Calculated properties

Formula; Case; Theory; Remark; Result
Si(100)-(2×1), with one H on each dimer atom; band of the antisymmetric C-H stretch of CH3 bonded to O (6 modes per cell) at the reacting site after the step Si-H* + Hf(OMe)4 → Si-Hf(OMe)3* + MeOH, 1.2 nm² cell; PBEsol; "not checked against measurements; the product may have lower forms; rough, from few k-points"; total in-plane IR intensity per cell (both components added) 110 km/mol
α-cristobalite SiO2(101) surface with 4.9 single silanol groups per nm²; "band of the rock of CH2 bonded to C and Zn (mixed with the motion of the slab's own bonds; one mode per cell) at the reacting site after the step O-SiMe3* + ZnEt2 → O-ZnEt* + SiMe3Et (earlier: SiMe3(NMe2) binds at O-H and loses NMe2 as HNMe2), 1.6 nm² surface cell"; PBEsol; "not checked against measurements; the product may have lower forms; less sure, as it couples to atoms that were held"; IR intensity per cell with the field normal to the surface 2.5 km/mol